Simulation summary

Within DFT (PBE), ZrCe<sub>2</sub>O<sub>6</sub> (space group Immm) (+1% equibiaxial strain in (100)) is found to have a longest distance from Ce to its first shell of neighbours of 2.396 Å and a strain normal to the (100) plane of -0.942 %.